Computed values

scalar-relativistic PBE0 predicts that a neutral Ge atom interacting with a neutral Tl atom in vacuum (lowest state found, referenced to the free atoms) (remark: not checked against measurements) has an interatomic potential energy U(r) at r = 0.8 Å of 563.0 eV, an interatomic potential energy U(r) at r = 0.9 Å of 348.4 eV and an interatomic potential energy U(r) at r = 1 Å of 217.6 eV.
r2SCAN with semicore states predicts that an O atom (bonded to 1 In, 1 Ga and 1 Zn at 1.83 to 2.10 Å) in amorphous InGaZnO4 of low density (4.75 g/cm³) (defect-free, quenched sample 2) (remark: such values missed their lab check; a learned potential made the glass) has a NQCC C_Q for ¹⁷O of 3.22 MHz.
optB88-vdW//r2SCAN+rVV10 predicts that the reaction SiCl4 → SiCl3* + Cl* on a-Al2O3 slab with 7.2 surface OH per nm² (supercell area of 1.11 nm²) (remark: r2SCAN+rVV10 missed its lab check on barriers; a higher saddle may lie on the way; includes a surface proton's move; one patch of a glass that a learned potential made; other bonds change too; the slab has a lower form) has a barrier height measured from the adsorbed state of 0.23 eV.
r²SCAN gives an O atom (bonded to 1 In and 3 Zn; 2.53 Å from the defect) at an O vacancy holding two H (charge 0; as two H on metals; the missing O was bonded to 4 In; nearest metals In at 2.1 Å, In at 2.2 Å, In at 2.2 Å, In at 2.3 Å and Zn at 3.5 Å) in a-In-Zn-O (cation ratio In:Zn = 1:1) (remark: not checked against measurements; a learned potential made the glass; with the core hole its sign may differ) an O 1s BE shift (initial state only) vs. mean O BE of the defect-free film of -0.16 eV and a ΔEB(O 1s, initial state) with respect to the same site in the defect-free cell of -0.16 eV.
r2SCAN+rVV10 gives the etch step (*O)2SiF2 + FNO(g) → (*O)SiF3 + *ONO (FNO breaking the Si-O back bond; once the site has reacted with 1 HF) on α-cristobalite SiO2(101) with a surface F concentration of 4.9 × 10¹⁴ atoms/cm² (in-plane cell area of 1.63 nm²) a ZPE correction to Ea (adsorbed state → TS) of 0.02 eV, a ZPE correction to the transition-state energy relative to the separated reactants of 0.05 eV, a zero-point contribution to the adsorption energy of the reactant of 0.02 eV and a ΔE_ZPE for forming the product from the separated reactants of 0.04 eV.
CCSD(T)//PBE0-D3(BJ) predicts that the gas-phase reaction HfMe3 → HfMe2 + Me (remark: not checked against measurements) has a ΔH_diss(298 K) of the bond of 288.4 kJ mol⁻¹.
rev-vdW-DF2//r2SCAN+rVV10 gives the reaction Ge2H6(g) → GeH3* + GeH3* (dissociative adsorption; the two halves go to facing atoms of two dimer rows) at whichever two nearby dimer atoms give the lowest path (bare Si and bare Si) on clean Si(001)-2×1, strained by −1.5% in its plane (2.29 nm² cell) (remark: not checked against measurements; a state with two lone dangling bonds may have a lower, spin-polarized form) an energy of reaction, from isolated reactants to product of -1.72 eV.
PBEsol predicts that S at the Σ7 (321)[-111] symmetric tilt grain boundary in fcc Cu (1.05 solute atoms per nm²) (remark: the same calculation in r2SCAN missed its lab check) has a lowest segregation energy E_seg,min with respect to the most stable solute site in bulk Cu (negative if bound) of -1.02 eV.
r2SCAN+rVV10 predicts that ZrO2 in the tetragonal P42/nmc structure with In replacing 6.25% of the cations, charge-balanced by vacancies on 1.56% of the O sites (σ = 0, single SQS configuration, Zr30In2O63) (remark: not checked against measurements) has a VRH bulk modulus of 188 GPa and a G_VRH of 72 GPa.
optB88-vdW//rev-vdW-DF2 gives the reaction Al(CH3)3* → Al(CH3)2* + CH3* on Al/Ni-terminated NiAl(110) precovered with 3.2 CH2CHCH2 per nm² (A = 0.94 nm²) (remark: the same calculation in rev-vdW-DF2 missed its lab check on clean surfaces' barriers; the saddle has no imaginary mode on a rigid slab; it binds differently on the clean surface) an ETS(covered) − ETS(clean), both relative to the gas phase of 0.42 eV.
r2SCAN-D4//ωB97X-D3(BJ) gives the electron-induced dipolar dissociation of gaseous SOBr2 into Br⁻ and SOBr⁺ (remark: not checked against measurements) a thermochemical onset at 0 K of 7.83 eV.
r2SCAN-D4/SMD//B3LYP-D4 with no outer waters predicts that the aqueous conversion of [Cd(C3H4N2)(OH)(H2O)4]⁺ (octahedral, singlet, ligand bound by 1 ring N, protonated at ring N) to [Cd(C3H4N2)(OH)(H2O)3]⁺ (trigonal bipyramidal, singlet, ligand bound by 1 ring N, protonated at ring N) (balanced by liquid water; ligand, in any protonation state: imidazole) (remark: not checked against measurements) has a standard Gibbs free energy change at 25 °C of -0.7 kJ mol⁻¹.
r2SCAN+rVV10//rev-vdW-DF2 gives MoOI4 adsorbed on Si-terminated Mo3Si(110) (remark: the same calculation in rev-vdW-DF2 missed its lab check) a binding energy to the surface (negative if bound) of -4.62 eV and a formation energy relative to Mo(s), HI(g), H2O(g) and H2(g) of -5.52 eV.
r2SCAN+rVV10 gives the nonpolar orthorhombic Pbcn polymorph of HfO2 at an Ba cation fraction of 3.12% and a compensating O-vacancy site fraction of 1.56% (epitaxially strained to the (001) plane of the polar phase at +1% biaxial strain, in its own lowest-energy orientation, single Hf31BaO63 SQS) a cell volume normalized per cation site of 37.39 Å3 and a mean of the two in-plane normal stresses (positive in tension) of 7.5 GPa.
LAK on r2SCAN geometries predicts that an O atom (bonded to 2 In and 1 Ga; 3.67 Å from the defect) at interstitial H (charge -1; as a hydroxyl; nearest metals Ga at 2.5 Å, In at 2.6 Å, Ga at 2.6 Å, In at 2.8 Å and Ga at 2.9 Å) in amorphous In-Ga oxide (In:Ga = 1:2) (remark: such values missed their lab check; a learned potential made the glass; metals trap two of the electrons, and in HSE06 such forms are almost never as stable as charge +1; includes a lasting rearrangement of the glass) has a NQCC C_Q for ¹⁷O of 4.39 MHz.
rev-vdW-DF2 gives the breakup of surface-bound SiHCl into an adsorbed SiCl fragment and one hydrogen adatom on the scandium/silicon-terminated (010) face of ScSi (c the shortest axis, b the longest) (remark: not checked against measurements; a bond is so stretched that an adsorbate may be little more than its pieces) a reaction energy relative to isolated adsorbed species, without coadsorbate interactions of -0.75 eV.